Crystal; Space group; Theory; Formation energy [eV/atom]
Al3CoTa2; R-3m; r2SCAN; -0.43